Simulation summary

DFT-HSE06 predicts that Rb2CuP (space group Cmcm) has a theoretical least direct gap of 1.88 eV and a theoretical band gap with spin-orbit coupling of 1.88 eV.

DFT-HSE06 gives BaPt2Se3 (space group P41212, No. 92) a theoretical least direct gap of 1.99 eV, a theoretical band gap with spin-orbit coupling of 1.83 eV and a theoretical least direct gap with spin-orbit coupling of 1.99 eV.

DFT-HSE06 gives CuInF6 (space group R-3, No. 148) a theoretical least direct gap of 4.06 eV.

DFT-HSE06 gives CoFeCrO4 (space group P41, No. 76) a theoretical least direct gap of 3.08 eV.

DFT-HSE06 gives C12H10N2O4SZn (space group C2/c) a theoretical least direct gap of 3.16 eV and a theoretical band gap with spin-orbit coupling of 3.16 eV.

DFT-HSE06 gives Ag2AuVS4 (space group I-42m, No. 121) a theoretical least direct gap of 1.29 eV, a theoretical band gap with spin-orbit coupling of 0.35 eV and a theoretical least direct gap with spin-orbit coupling of 1.20 eV.

DFT-HSE06 gives Cs2KLuF6 (space group Fm-3m) a theoretical least direct gap of 8.50 eV, a theoretical band gap with spin-orbit coupling of 8.29 eV and a theoretical least direct gap with spin-orbit coupling of 8.29 eV.

DFT-HSE06 gives LiHgCl3 (space group Cmc21, No. 36) a theoretical least direct gap of 3.23 eV, a theoretical band gap with spin-orbit coupling of 3.21 eV and a theoretical least direct gap with spin-orbit coupling of 3.21 eV.

DFT-HSE06 predicts that Rb2CeSc2Se6 (space group C2/m, No. 12) has a theoretical least direct gap of 2.03 eV, a theoretical band gap with spin-orbit coupling of 1.75 eV and a theoretical least direct gap with spin-orbit coupling of 1.83 eV.

DFT-HSE06 predicts that Li4ZnBr6 (space group Cc, No. 9) has a theoretical least direct gap of 5.42 eV, a theoretical band gap with spin-orbit coupling of 5.26 eV and a theoretical least direct gap with spin-orbit coupling of 5.26 eV.

DFT-HSE06 predicts that Tl2CeGeSe4 (space group P2/m, No. 10) has a theoretical least direct gap of 0.88 eV, a theoretical band gap with spin-orbit coupling of 0.76 eV and a theoretical least direct gap with spin-orbit coupling of 0.76 eV.

r²SCAN+rVV10 gives C8H17N5O2 (space group P-1, No. 2) a theoretical least direct gap of 4.36 eV.

DFT-HSE06 gives KLiThS3 (space group Cmcm) a theoretical least direct gap of 3.72 eV, a theoretical band gap with spin-orbit coupling of 3.70 eV and a theoretical least direct gap with spin-orbit coupling of 3.72 eV.

DFT-HSE06 predicts that C20H26N4O6S2 (space group P-1, No. 2) has a theoretical least direct gap of 3.02 eV and a theoretical band gap with spin-orbit coupling of 3.02 eV.

DFT-HSE06 gives Ca2Co2B2P4O16(OH)2·4H2O (space group P-1, No. 2) a theoretical least direct gap of 5.02 eV.

DFT-HSE06 gives VOF3 (vanadium trifluoride oxide) (space group Pna21, No. 33) a theoretical least direct gap of 5.14 eV and a theoretical band gap with spin-orbit coupling of 5.10 eV.

r²SCAN+rVV10 predicts that Na2CeGeTe4 (space group P2/m, No. 10) has a theoretical least direct gap of 0.39 eV and a theoretical band gap with spin-orbit coupling of 0.26 eV.

DFT-HSE06 gives LaSiF7 (space group P21/m, No. 11) a theoretical least direct gap of 9.64 eV and a theoretical band gap with spin-orbit coupling of 9.56 eV.

DFT-HSE06 predicts that FeAs2O7 (space group C2, No. 5) has a theoretical least direct gap of 0.63 eV.

DFT-HSE06 predicts that Cu2MgO4 (space group Cmcm, No. 63) has a theoretical least direct gap of 1.94 eV.

DFT-HSE06 gives CeTi4S8 (space group R-3m, No. 166) a theoretical least direct gap of 0.60 eV.

r²SCAN+U predicts that Rb2UBrCl6 (space group P1, No. 1) has a theoretical least direct gap of 0.78 eV and a theoretical band gap with spin-orbit coupling of 0.55 eV.

DFT-HSE06 predicts that Li2Mn3AlO8 (space group C2/m, No. 12) has a theoretical least direct gap of 2.54 eV.

DFT-HSE06 predicts that BaPbTeSe (space group P4/mmm, No. 123) has a theoretical least direct gap of 1.52 eV, a theoretical band gap with spin-orbit coupling of 0.39 eV and a theoretical least direct gap with spin-orbit coupling of 0.50 eV.